crystal  system  functional  net spin on all the B atoms [electrons]  net spin on all the N atoms [electrons]  net spin on all the Si atoms [electrons]
hexagonal boron nitride  boron–silicon defect pair (B_{N}–Si_{B}), at the measured lattice, charge 0, spin 1/2, about Cs symmetry  HSE06  0.66  0.22  0.12